Relaxed structures from a DFT study of a Ge dangling bond (backed by three Ge) near the interface of GeO2 on Ge(001)

They can include metastable forms and reference structures, such as a clean host or a free molecule. Learned potentials proposed many of the starting structures, and made any amorphous part.

A reaction's end (Ge124H6O63, charge +1, net moment 1 μB), relaxed in r2SCAN:
193
Lattice="11.3532 0 0 0 11.3532 0 0.4811 -0.3806 28.5721" pbc="T T T"
H 4.363 9.262 0.044
O 5.012 4.824 0.101
O 5.792 0.562 0.588
O 3.162 2.826 0.821
O 8.576 8.228 0.787
H 11.153 5.425 1.015
Ge 7.213 1.369 1.296
Ge 2.025 7.429 1.261
Ge 9.761 9.473 1.292
Ge 1.966 1.647 1.422
Ge 4.284 4.027 1.501
Ge 10.182 4.355 1.508
Ge 3.863 9.157 1.466
Ge 7.451 7.104 1.643
Ge 0.199 8.394 2.643
Ge 8.609 11.193 2.64
Ge 0.179 2.749 2.744
Ge 2.942 5.638 2.737
Ge 3.058 11.172 2.684
Ge 5.921 2.786 2.824
Ge 5.736 8.352 2.846
Ge 8.747 5.589 3.012
Ge 4.493 1.25 4.137
Ge 10.076 1.261 4.077
Ge 1.528 9.877 4.131
Ge 7.191 9.86 4.148
Ge 1.556 4.194 4.174
Ge 10.221 7.043 4.246
Ge 7.265 4.167 4.304
Ge 4.401 6.904 4.264
Ge 3.028 2.724 5.523
Ge 8.715 2.687 5.597
Ge 2.964 8.421 5.573
Ge 8.683 8.459 5.556
Ge 0.122 11.253 5.582
Ge 5.859 11.251 5.648
Ge 5.818 5.543 5.707
Ge 0.21 5.585 5.675
Ge 1.58 1.33 6.955
Ge 7.288 1.306 7.045
Ge 10.112 4.14 7.016
Ge 7.278 7.031 6.993
Ge 4.41 9.818 7.003
Ge 10.074 9.844 7.03
Ge 4.401 4.098 7.057
Ge 1.613 7.003 7.064
Ge 2.992 -0.092 8.393
Ge 0.194 2.733 8.433
Ge 8.68 5.591 8.398
Ge 0.151 8.411 8.447
Ge 5.847 8.414 8.44
Ge 8.685 -0.102 8.488
Ge 5.851 2.706 8.463
Ge 3.018 5.563 8.482
Ge 7.262 4.195 9.812
Ge 1.604 9.832 9.819
Ge 4.402 1.291 9.854
Ge 10.134 1.322 9.864
Ge 1.587 4.14 9.886
Ge 4.457 6.988 9.88
Ge 10.078 6.982 9.857
Ge 7.243 9.833 9.885
Ge 8.717 2.821 11.213
Ge 0.222 -0.117 11.265
Ge 5.786 -0.127 11.304
Ge 3.021 2.715 11.312
Ge 5.855 5.547 11.305
Ge 11.505 5.571 11.283
Ge 3.035 8.444 11.271
Ge 8.652 8.388 11.3
Ge 7.197 1.453 12.535
Ge 1.604 7.005 12.635
Ge 1.645 1.244 12.725
Ge 4.437 4.136 12.745
Ge 10.108 4.165 12.732
Ge 7.232 6.973 12.737
Ge 10.18 9.768 12.651
Ge 4.38 9.841 12.803
Ge 8.818 0.126 13.749
Ge 11.576 2.682 14.079
Ge 2.957 5.573 14.091
Ge 0.268 8.38 14.148
Ge 5.842 2.696 14.192
Ge 8.685 5.597 14.162
Ge 5.722 8.303 14.182
Ge 3.016 -0.094 14.33
H 7.562 10.569 14.338
Ge 10.091 1.278 15.439
Ge 1.636 4.088 15.496
Ge 10.196 6.951 15.547
Ge 7.252 4.184 15.565
Ge 4.208 6.999 15.648
Ge 7.036 9.72 15.677
Ge 4.61 1.185 15.75
Ge 1.585 9.77 15.754
Ge 9.166 8.923 16.558
Ge 10.888 10.745 16.733
Ge 8.931 2.918 16.817
Ge 3.361 2.994 16.922
Ge 11.377 5.264 16.898
Ge 5.621 5.461 16.902
Ge 6.329 0.09 17.269
O 10.122 4.1 17.335
Ge 3.002 8.445 17.355
O 4.486 4.242 17.529
H 0.628 5.661 18.223
O 6.359 6.465 18.17
O 8.453 8.779 18.186
O 8.458 2.173 18.347
O 10.739 0.115 18.354
O 2.507 2.46 18.378
Ge 4.822 9.808 18.396
O 2.13 7.456 18.623
O 3.889 11.051 19.263
O 10.714 7.47 19.369
O 6.715 3.91 19.556
Ge 9.217 8.35 19.698
O 5.511 8.749 19.668
O 1.089 9.753 19.694
Ge 8.22 3.031 19.847
Ge 6.346 7.22 19.762
Ge 0.984 8.014 19.841
Ge 11.038 10.777 19.927
Ge 2.578 2.953 20.055
O 9.596 4.033 20.199
O 3.82 4.155 20.29
O 1.084 3.762 20.416
O 7.963 7.418 20.451
O 9.7 9.81 20.546
Ge 5.479 4.404 20.72
Ge 3.926 0.223 20.915
O 5.609 6.133 20.933
O 11.435 0.748 20.951
O 2.805 1.549 21.063
O 8.012 1.907 21.163
O 5.558 0.71 21.317
Ge 10.945 3.913 21.303
O 1.275 7.615 21.516
O 3.469 10.229 21.914
Ge 6.539 1.909 22.113
O 10.901 5.452 22.076
O 5.861 3.528 22.186
Ge 11.202 1.107 22.647
O 10.69 2.771 22.593
O 5.676 8.415 22.583
Ge 0.435 6.742 22.797
O 10.009 0.011 23.239
Ge 4.407 9.497 23.183
O 3.395 2.803 23.576
O 10.453 7.573 23.621
O 1.251 0.963 23.685
O 6.961 1.52 23.743
O 7.708 6.435 23.709
Ge 6.115 7.184 23.78
O 1.701 6.247 23.905
H 3.921 3.51 23.971
O 4.677 6.141 23.972
O 3.218 8.623 24.119
O 5.009 10.822 24.155
Ge 2.093 2.214 24.572
Ge 9.244 6.736 24.606
Ge 3.189 6.933 24.555
O 7.911 10.35 24.643
Ge 6.546 0.095 24.651
Ge 9.51 -0.273 24.897
O 1.008 3.546 24.876
O 10.047 5.252 25.093
O 6.027 8.245 25.187
O 10.49 9.793 25.537
H 9.493 0.972 25.757
O 2.804 1.495 26
Ge 11.243 4.309 25.958
O 8.744 7.635 26.041
O 6.402 0.68 26.297
O 3.087 6.708 26.291
Ge 7.1 8.024 26.532
O 1.717 10.153 26.492
O 10.384 3.002 26.77
O 11.784 7.72 26.911
Ge 11.521 9.442 26.871
Ge 2.653 0.14 27.07
O 0.85 5.098 27.206
O 6.391 6.617 27.285
Ge 1.721 6.624 27.407
O 6.912 9.459 27.518
O 4.19 10.773 27.504
O 8.122 4.354 27.633
Ge 5.932 10.935 27.558
Ge 9.359 3.224 28.184
Ge 6.953 5.41 28.421
O 10.799 9.921 28.401
O 1.768 0.66 28.491
O 8.605 1.653 28.502

A reaction's end (Ge124H6O63, charge +1, net moment 1 μB), relaxed in r2SCAN:
193
Lattice="11.3532 0 0 0 11.3532 0 0.4811 -0.3806 28.5721" pbc="T T T"
O 5.025 4.803 0.106
H 4.364 9.262 0.051
O 5.787 0.561 0.588
O 3.172 2.814 0.82
O 8.589 8.219 0.784
H 11.16 5.411 1.017
Ge 7.218 1.358 1.301
Ge 2.042 7.421 1.272
Ge 9.773 9.461 1.309
Ge 1.972 1.64 1.423
Ge 4.293 4.012 1.51
Ge 10.191 4.342 1.516
Ge 3.873 9.151 1.476
Ge 7.464 7.098 1.648
Ge 0.207 8.38 2.646
Ge 8.612 11.179 2.638
Ge 0.189 2.736 2.746
Ge 2.955 5.623 2.736
Ge 3.06 11.164 2.683
Ge 5.928 2.775 2.825
Ge 5.746 8.341 2.847
Ge 8.755 5.58 3.012
Ge 4.498 1.239 4.14
Ge 10.08 1.249 4.077
Ge 1.536 9.866 4.134
Ge 1.563 4.184 4.18
Ge 7.198 9.848 4.158
Ge 7.273 4.157 4.307
Ge 4.409 6.894 4.266
Ge 10.229 7.029 4.253
Ge 3.034 2.71 5.515
Ge 8.72 2.676 5.589
Ge 2.973 8.41 5.566
Ge 8.691 8.444 5.553
Ge 0.125 11.242 5.575
Ge 5.863 11.241 5.644
Ge 5.826 5.533 5.701
Ge 0.213 5.569 5.673
Ge 1.582 1.321 6.952
Ge 7.296 1.296 7.044
Ge 10.114 4.124 7.018
Ge 7.286 7.016 6.997
Ge 4.414 9.808 7.004
Ge 10.081 9.832 7.029
Ge 4.408 4.084 7.05
Ge 1.618 6.992 7.059
Ge 2.992 -0.102 8.377
Ge 0.195 2.719 8.424
Ge 8.684 5.571 8.395
Ge 0.157 8.397 8.434
Ge 5.855 8.406 8.428
Ge 5.861 2.7 8.451
Ge 3.02 5.546 8.461
Ge 8.69 11.238 8.476
Ge 4.405 1.286 9.832
Ge 7.279 4.17 9.825
Ge 10.086 6.967 9.849
Ge 1.603 9.827 9.81
Ge 10.137 1.308 9.863
Ge 1.585 4.132 9.877
Ge 4.462 6.967 9.855
Ge 7.254 9.82 9.882
Ge 8.72 2.781 11.227
Ge 3.027 8.412 11.224
Ge 0.208 -0.141 11.254
Ge 5.789 -0.123 11.269
Ge 3.025 2.709 11.28
Ge 5.861 5.544 11.28
Ge 11.505 5.555 11.272
Ge 8.676 8.382 11.284
Ge 7.219 1.391 12.558
Ge 1.594 7.009 12.625
Ge 1.636 1.249 12.693
Ge 4.426 4.146 12.713
Ge 10.114 4.15 12.737
Ge 7.253 6.961 12.716
Ge 4.403 9.794 12.729
Ge 10.148 9.796 12.662
Ge 8.652 -0.041 13.855
Ge 11.563 2.645 14.076
Ge 5.878 2.751 14.126
Ge 3.01 5.633 14.063
Ge 5.797 8.364 14.149
Ge 11.588 8.372 14.127
Ge 8.679 5.587 14.152
Ge 2.968 11.154 14.212
Ge 7.36 9.866 15.297
Ge 10.06 1.224 15.375
Ge 1.547 4.219 15.415
Ge 4.71 1.032 15.47
Ge 7.267 4.169 15.586
Ge 4.29 7.039 15.635
Ge 10.152 6.969 15.56
Ge 1.56 9.762 15.737
H 3.785 1.915 16.532
Ge 9.181 8.948 16.584
Ge 10.902 10.764 16.742
Ge 8.932 2.848 16.786
Ge 11.293 5.288 16.91
Ge 5.676 5.5 16.906
Ge 6.213 -0.189 16.979
Ge 3.106 3.391 17.115
O 10.112 4.042 17.319
Ge 2.978 8.425 17.3
O 4.54 4.273 17.588
H 0.586 5.62 18.238
O 6.409 6.473 18.194
O 8.395 8.847 18.182
O 8.406 2.112 18.314
O 10.836 0.178 18.352
Ge 4.779 9.759 18.405
O 2.333 2.72 18.524
O 2.115 7.48 18.606
O 3.965 -0.257 19.232
O 10.697 7.559 19.298
O 6.827 3.945 19.598
Ge 9.208 8.434 19.675
O 5.518 8.754 19.673
Ge 8.291 2.978 19.828
Ge 6.383 7.236 19.78
Ge 0.967 8.046 19.827
O 1.121 9.787 19.752
Ge 11.079 10.838 19.934
O 9.748 3.887 20.131
Ge 2.607 3.012 20.246
O 3.937 4.122 20.331
O 7.991 7.48 20.464
O 9.71 9.888 20.515
O 1.219 3.865 20.819
Ge 5.589 4.409 20.767
Ge 3.986 0.217 20.907
O 11.429 0.812 20.975
O 5.666 6.142 20.955
O 2.827 1.503 21.067
O 8.071 1.877 21.161
O 5.603 0.742 21.294
Ge 10.932 3.903 21.417
O 1.222 7.564 21.481
O 3.53 10.194 21.858
Ge 6.609 1.897 22.127
O 10.761 5.473 22.115
O 5.963 3.528 22.229
O 5.701 8.397 22.585
Ge 11.185 1.108 22.686
O 10.601 2.755 22.682
Ge 0.385 6.735 22.796
Ge 4.424 9.474 23.17
O 10.04 -0.045 23.258
O 3.392 2.832 23.557
O 10.439 7.595 23.643
O 1.266 0.987 23.678
O 7.014 1.481 23.749
O 7.705 6.415 23.718
Ge 6.113 7.163 23.79
O 4.664 6.128 23.947
O 1.685 6.237 23.863
H 3.928 3.531 23.951
O 3.213 8.609 24.081
O 5.018 10.823 24.114
Ge 3.17 6.919 24.528
Ge 2.106 2.234 24.575
Ge 9.237 6.732 24.621
O 7.911 10.311 24.641
Ge 6.555 0.063 24.655
Ge 9.507 -0.308 24.913
O 1.015 3.558 24.88
O 10.062 5.257 25.092
O 6.01 8.224 25.194
O 10.465 9.762 25.578
H 9.475 0.951 25.753
O 2.836 1.506 25.986
Ge 11.245 4.309 25.972
O 8.727 7.617 26.055
O 6.4 0.658 26.292
O 3.079 6.687 26.261
Ge 7.083 8.007 26.545
O 1.698 10.197 26.454
O 10.385 2.998 26.769
O 0.462 7.726 26.911
Ge 11.537 9.444 26.89
Ge 2.657 0.156 27.063
O 0.852 5.099 27.215
O 6.378 6.601 27.298
Ge 1.739 6.618 27.416
O 6.906 9.451 27.517
O 4.185 10.762 27.485
O 8.136 4.354 27.636
Ge 5.926 10.926 27.566
Ge 9.364 3.215 28.192
Ge 6.959 5.398 28.433
O 10.836 9.918 28.429
O 1.772 0.674 28.482
O 8.602 1.646 28.499

A reaction's end (Ge124H6O63, charge +1, net moment 1 μB), relaxed in r2SCAN:
193
Lattice="11.3532 0 0 0 11.3532 0 0.4811 -0.3806 28.5721" pbc="T T T"
O 5.015 4.818 0.107
H 4.364 9.272 0.057
O 5.79 0.564 0.586
O 3.165 2.825 0.824
O 8.58 8.231 0.79
H 11.151 5.426 1.021
Ge 7.213 1.367 1.305
Ge 2.035 7.431 1.273
Ge 9.764 9.475 1.305
Ge 1.969 1.649 1.433
Ge 4.285 4.025 1.51
Ge 10.185 4.355 1.519
Ge 3.868 9.164 1.48
Ge 7.455 7.109 1.652
Ge 0.202 8.398 2.645
Ge 8.609 11.192 2.643
Ge 2.95 5.636 2.74
Ge 3.058 11.178 2.693
Ge 0.185 2.752 2.751
Ge 5.925 2.79 2.825
Ge 5.741 8.355 2.853
Ge 8.75 5.595 3.017
Ge 4.497 1.258 4.144
Ge 10.076 1.265 4.081
Ge 1.529 9.881 4.139
Ge 1.559 4.201 4.185
Ge 7.194 9.864 4.163
Ge 7.268 4.172 4.31
Ge 4.402 6.909 4.271
Ge 10.225 7.049 4.254
Ge 3.033 2.73 5.519
Ge 8.717 2.694 5.593
Ge 2.968 8.426 5.572
Ge 8.689 8.464 5.557
Ge 0.121 11.259 5.581
Ge 5.861 11.263 5.649
Ge 0.212 5.591 5.676
Ge 5.822 5.551 5.705
Ge 1.585 1.337 6.951
Ge 10.115 4.143 7.019
Ge 7.282 7.037 6.998
Ge 4.409 9.831 7.003
Ge 10.077 9.851 7.037
Ge 7.296 1.317 7.052
Ge 4.405 4.107 7.058
Ge 1.615 7.011 7.069
Ge 2.985 -0.088 8.385
Ge 0.204 2.741 8.42
Ge 8.685 5.594 8.394
Ge 0.155 8.419 8.445
Ge 5.855 8.437 8.425
Ge 8.688 -0.093 8.486
Ge 5.857 2.721 8.457
Ge 3.022 5.572 8.475
Ge 4.403 1.3 9.835
Ge 7.28 4.195 9.822
Ge 1.601 9.843 9.83
Ge 10.158 1.324 9.857
Ge 1.589 4.148 9.886
Ge 4.459 7.015 9.858
Ge 10.084 6.984 9.853
Ge 7.249 9.841 9.893
Ge 8.75 2.814 11.202
Ge 0.211 -0.12 11.275
Ge 5.77 -0.111 11.284
Ge 3.023 2.713 11.289
Ge 5.876 5.601 11.267
Ge 11.506 5.576 11.274
Ge 3.028 8.446 11.258
Ge 8.675 8.404 11.292
Ge 7.267 1.391 12.509
Ge 1.594 7.018 12.637
Ge 1.633 1.268 12.727
Ge 4.404 4.219 12.67
Ge 10.119 4.171 12.737
Ge 7.256 7 12.738
Ge 10.144 9.81 12.68
Ge 4.393 9.83 12.788
Ge 8.641 -0.031 13.883
Ge 6.071 2.972 13.949
Ge 11.572 2.691 14.085
Ge 2.969 5.618 14.089
Ge 11.579 8.37 14.136
Ge 8.711 5.63 14.153
Ge 5.777 8.377 14.19
Ge 2.938 -0.18 14.281
H 5.135 1.88 14.814
Ge 7.325 9.897 15.33
Ge 10.085 1.228 15.366
Ge 1.628 4.128 15.484
Ge 7.323 4.231 15.623
Ge 4.271 7.012 15.642
Ge 10.192 6.959 15.595
Ge 1.541 9.739 15.762
Ge 4.324 0.984 15.995
Ge 9.162 8.943 16.585
Ge 8.963 2.841 16.783
Ge 10.885 10.756 16.75
Ge 11.359 5.244 16.925
Ge 5.626 5.45 16.914
Ge 3.275 3.035 16.966
Ge 6.2 -0.192 17.089
O 10.131 4.037 17.325
Ge 2.968 8.393 17.313
O 4.548 4.155 17.501
O 6.327 6.433 18.218
O 8.38 8.816 18.184
O 8.394 2.109 18.295
H 0.595 5.6 18.27
O 10.793 0.164 18.362
O 2.411 2.545 18.426
Ge 4.766 9.706 18.443
O 2.1 7.439 18.604
O 3.91 11.039 19.247
O 10.675 7.509 19.309
O 6.783 3.91 19.577
Ge 9.188 8.391 19.677
O 5.479 8.702 19.721
O 1.092 9.747 19.698
Ge 8.257 2.965 19.814
Ge 6.349 7.187 19.807
Ge 0.948 8.008 19.818
Ge 11.057 10.797 19.929
Ge 2.6 2.967 20.118
O 9.687 3.904 20.131
O 3.894 4.124 20.261
O 7.969 7.436 20.461
O 9.694 9.845 20.518
O 1.17 3.811 20.612
Ge 5.539 4.366 20.745
Ge 3.952 0.199 20.912
O 11.458 0.75 20.975
O 5.658 6.092 20.993
O 2.843 1.528 21.065
O 8.046 1.849 21.136
O 5.593 0.668 21.286
Ge 10.943 3.882 21.345
O 1.22 7.572 21.483
O 3.486 10.196 21.889
Ge 6.582 1.85 22.101
O 10.811 5.44 22.075
O 5.897 3.464 22.195
O 10.648 2.743 22.628
O 5.674 8.383 22.586
Ge 11.198 1.088 22.674
Ge 0.388 6.716 22.785
Ge 4.405 9.466 23.178
O 10.022 -0.031 23.25
O 3.388 2.813 23.58
O 10.425 7.565 23.616
O 1.26 0.964 23.694
O 7.004 1.456 23.726
O 7.69 6.402 23.718
Ge 6.098 7.151 23.788
O 1.676 6.227 23.87
H 3.928 3.504 23.985
O 4.652 6.116 23.962
O 3.201 8.6 24.097
O 5.011 10.805 24.13
Ge 3.16 6.909 24.538
Ge 2.094 2.219 24.585
Ge 9.226 6.72 24.612
O 7.913 10.302 24.648
Ge 6.552 0.05 24.65
Ge 9.507 -0.311 24.907
O 1 3.544 24.881
O 10.05 5.247 25.091
O 6.007 8.22 25.189
O 10.487 9.762 25.552
H 9.477 0.941 25.757
O 2.81 1.502 26.009
Ge 11.237 4.304 25.971
O 8.726 7.621 26.042
O 6.4 0.66 26.284
O 3.068 6.683 26.271
Ge 7.083 8.011 26.536
O 1.707 10.171 26.484
O 10.377 2.997 26.776
O 11.796 7.719 26.925
Ge 11.528 9.438 26.888
Ge 2.652 0.146 27.079
O 0.843 5.093 27.216
O 6.379 6.608 27.296
Ge 1.726 6.614 27.421
O 6.904 9.453 27.512
O 4.188 10.769 27.495
O 8.128 4.359 27.644
Ge 5.929 10.932 27.562
Ge 9.359 3.223 28.197
Ge 6.953 5.408 28.437
O 10.806 9.925 28.413
O 1.769 0.662 28.501
O 8.601 1.653 28.506

A reaction's end (Ge124H6O63, charge +1, net moment 1 μB), relaxed in r2SCAN:
193
Lattice="11.3532 0 0 0 11.3532 0 0.4811 -0.3806 28.5721" pbc="T T T"
H 4.356 9.267 0.045
O 5.008 4.821 0.101
O 5.788 0.562 0.582
O 3.157 2.826 0.821
O 8.571 8.228 0.784
H 11.147 5.425 1.016
Ge 7.207 1.369 1.294
Ge 2.021 7.431 1.261
Ge 9.755 9.474 1.292
Ge 1.96 1.647 1.423
Ge 4.278 4.027 1.502
Ge 10.176 4.356 1.509
Ge 3.858 9.16 1.467
Ge 7.445 7.106 1.642
Ge 0.192 8.393 2.644
Ge 8.6 11.191 2.641
Ge 0.171 2.748 2.744
Ge 2.935 5.638 2.737
Ge 3.051 11.172 2.688
Ge 5.914 2.784 2.826
Ge 5.729 8.352 2.846
Ge 8.739 5.589 3.012
Ge 4.485 1.249 4.14
Ge 10.067 1.26 4.077
Ge 1.519 9.877 4.132
Ge 1.547 4.193 4.176
Ge 10.212 7.041 4.247
Ge 7.18 9.859 4.152
Ge 7.258 4.166 4.305
Ge 4.394 6.904 4.264
Ge 3.017 2.721 5.527
Ge 8.707 2.684 5.599
Ge 2.956 8.42 5.573
Ge 8.671 8.454 5.56
Ge 0.11 11.251 5.583
Ge 5.809 5.542 5.707
Ge 0.2 5.581 5.679
Ge 5.848 11.249 5.655
Ge 1.566 1.328 6.958
Ge 7.28 1.305 7.048
Ge 10.103 4.134 7.021
Ge 7.27 7.023 7
Ge 4.396 9.816 7.008
Ge 10.06 9.844 7.029
Ge 4.392 4.098 7.056
Ge 1.606 7.002 7.064
Ge 2.971 -0.096 8.399
Ge 0.182 2.727 8.443
Ge 8.669 5.577 8.41
Ge 5.84 8.414 8.442
Ge 11.489 8.407 8.442
Ge 8.677 -0.104 8.494
Ge 5.842 2.709 8.464
Ge 3.01 5.561 8.484
Ge 4.388 1.295 9.843
Ge 7.259 4.176 9.834
Ge 1.572 9.831 9.823
Ge 10.125 1.315 9.88
Ge 1.578 4.139 9.89
Ge 4.454 6.983 9.879
Ge 10.072 6.976 9.854
Ge 7.234 9.832 9.89
Ge 8.7 2.788 11.245
Ge 0.193 -0.131 11.294
Ge 5.772 -0.112 11.291
Ge 3.014 2.717 11.312
Ge 5.855 5.546 11.313
Ge 11.496 5.569 11.288
Ge 3.008 8.434 11.25
Ge 8.658 8.388 11.296
Ge 7.2 1.403 12.577
Ge 1.6 7.003 12.639
Ge 1.634 1.247 12.722
Ge 4.431 4.14 12.746
Ge 10.099 4.161 12.738
Ge 7.235 6.988 12.736
Ge 10.12 9.789 12.687
Ge 4.348 9.848 12.755
Ge 8.602 -0.061 13.892
Ge 11.562 2.672 14.08
Ge 2.971 5.586 14.103
Ge 0.265 8.399 14.136
Ge 5.721 8.358 14.14
Ge 5.85 2.706 14.182
Ge 8.676 5.599 14.173
Ge 3.036 -0.073 14.315
Ge 7.011 10.082 15.294
Ge 10.028 1.247 15.355
Ge 1.678 4.042 15.483
Ge 10.297 6.861 15.535
Ge 7.264 4.171 15.579
Ge 4.242 7.028 15.642
H 8.188 8.934 15.676
Ge 1.622 9.776 15.732
Ge 4.657 1.183 15.752
Ge 9.477 8.828 16.715
Ge 10.974 10.837 16.724
Ge 8.948 2.879 16.811
Ge 3.397 2.981 16.927
Ge 11.441 5.181 16.914
Ge 5.642 5.472 16.899
Ge 6.384 0.057 17.25
O 10.147 4.055 17.327
Ge 3.01 8.45 17.349
O 4.487 4.267 17.521
O 6.394 6.445 18.186
O 8.472 8.824 18.169
O 8.469 2.151 18.349
H 0.636 5.622 18.251
O 10.788 0.181 18.351
O 2.511 2.479 18.377
Ge 4.842 9.804 18.359
O 2.107 7.474 18.611
O 3.94 11.072 19.231
O 10.697 7.543 19.34
O 6.734 3.899 19.556
O 5.509 8.746 19.65
Ge 9.201 8.412 19.718
O 1.097 9.788 19.698
Ge 8.241 3.02 19.842
Ge 6.347 7.224 19.763
Ge 0.978 8.048 19.833
Ge 11.058 10.828 19.924
Ge 2.6 2.957 20.058
O 9.624 4.018 20.18
O 3.844 4.158 20.285
O 1.114 3.769 20.446
O 7.958 7.467 20.461
O 9.695 9.882 20.532
Ge 5.502 4.4 20.72
Ge 3.958 0.221 20.889
O 5.637 6.129 20.942
O 11.444 0.788 20.962
O 2.838 1.546 21.052
O 8.038 1.909 21.17
O 5.588 0.702 21.312
Ge 10.958 3.917 21.303
O 1.25 7.642 21.508
O 3.489 10.223 21.88
O 10.893 5.473 22.045
Ge 6.559 1.906 22.112
O 5.877 3.522 22.186
O 10.696 2.796 22.61
O 5.68 8.412 22.574
Ge 11.204 1.129 22.662
Ge 0.423 6.754 22.787
O 10.013 0.027 23.245
Ge 4.41 9.497 23.165
O 3.4 2.815 23.579
O 10.439 7.579 23.612
O 1.257 0.977 23.692
O 6.97 1.518 23.745
O 7.702 6.43 23.705
Ge 6.11 7.181 23.774
O 1.693 6.256 23.888
H 3.927 3.523 23.969
O 4.668 6.142 23.962
O 3.215 8.628 24.098
O 5.008 10.823 24.139
Ge 3.181 6.94 24.542
Ge 6.544 0.091 24.645
Ge 2.102 2.226 24.579
Ge 9.237 6.736 24.603
O 7.91 10.347 24.634
Ge 9.504 -0.271 24.899
O 1.018 3.558 24.885
O 10.053 5.256 25.081
O 6.022 8.242 25.18
O 10.481 9.793 25.537
H 9.48 0.97 25.766
O 2.812 1.504 26.005
Ge 11.242 4.316 25.959
O 8.736 7.631 26.038
O 6.397 0.675 26.291
O 3.078 6.714 26.278
Ge 7.091 8.02 26.527
O 1.707 10.167 26.481
O 10.38 3.009 26.767
O 11.783 7.728 26.908
Ge 11.517 9.449 26.87
Ge 2.652 0.145 27.069
O 0.843 5.108 27.209
O 6.382 6.614 27.282
Ge 1.72 6.631 27.404
O 6.907 9.456 27.513
O 4.185 10.769 27.497
O 8.119 4.358 27.631
Ge 5.927 10.932 27.554
Ge 9.355 3.228 28.183
Ge 6.946 5.411 28.421
O 10.796 9.925 28.402
O 1.765 0.659 28.492
O 8.599 1.657 28.5
